When a Si atom occupying a Zr lattice site in ordered Hf₀.₅Zr₀.₅O₂ (space group P4̄m2, no. 115) (1 in 4) is calculated with SevenNet-l3i5 (machine-learned potential), the substitution energy is 2.51 eV.
We ran PBE+D3(BJ) on a Ge atom occupying a Si lattice site in 3C-silicon carbide (1 in 16) (remark: doubtful: it includes the strain energy of another functional's geometry) and found that its substitution energy is 1.51 eV.
We ran PBE on a Li atom occupying a Cu lattice site in θ-Al₂Cu (space group I4/mcm, no. 140) (1 in 8) (remark: doubtful: it includes the strain energy of another functional's geometry) and found that its substitution energy is 0.56 eV.
We ran PBEsol on In substituting for Si in Na2CdSiO4 (space group C2221) (1 in 4) and found that its substitution energy is 7.53 eV.
When a Bi atom occupying a S lattice site (next to 3 Mo) in MoZrS₄ (space group P6̄m2, no. 187) (1 in 16) is calculated with PBE+D3(BJ), the substitution energy is 1.74 eV.
When a Mo atom occupying a Zr lattice site in Zr₂InN MAX phase (1 in 16) is calculated with r²SCAN, the substitution energy is 2.45 eV.
We ran PBEsol on a Bi atom occupying a Ti lattice site in α-PbO2-type titanium dioxide (1 in 8) and found that its substitution energy is 7.08 eV.
We ran LAK on an In atom occupying a Li lattice site in LiAuSn₂ (space group P3̄m1, no. 164) (1 in 9) (remark: doubtful: it includes the strain energy of another functional's geometry) and found that its substitution energy is 0.69 eV.
We ran PBE on a Cs atom occupying a K lattice site in KNaMg₂F₆ (space group P4/mmm, no. 123) (1 in 4) (remark: doubtful: it includes the strain energy of another functional's geometry) and found that its substitution energy is 0.73 eV.
We ran PET-MAD-S 1.6 (machine-learned potential) on a C atom occupying a P lattice site in Ga₂NP (space group R3m, no. 160) (1 in 7) and found that its substitution energy is 1.33 eV.
When Bi substituting for Ge (site 1 of 2) in SiGe (space group P63mc) (1 in 16) is calculated with PBEsol, the substitution energy is 1.39 eV.
When a Sn atom occupying an In lattice site in cubic indium germanate (1 in 8) is calculated with PBE (remark: doubtful: it includes the strain energy of another functional's geometry), the substitution energy is 1.04 eV.
We ran MACE-MPA-0+D3(BJ) (machine-learned potential) on a Si atom occupying a N lattice site (site 6 of 6) in In₂GaAl₃N₆ (space group P3m1, no. 156) (1 in 18) and found that its substitution energy is 4.38 eV.
When substitutional Ag in aluminum (space group I4/mmm, no. 139) (1 in 36) is calculated with PBE, the substitution energy is 0.11 eV.
We ran LDA on an Al atom occupying a Sn lattice site in ordered Sn₀.₅Ge₀.₅ (space group P6₃mc, no. 186) (1 in 18) (remark: doubtful: it includes the strain energy of another functional's geometry) and found that its substitution energy is -0.05 eV.
We ran LAK on a Zn atom occupying a Tl lattice site in TlIn (space group R3̄m, no. 166) (1 in 16) (remark: doubtful: it includes the strain energy of another functional's geometry) and found that its substitution energy is 0.44 eV.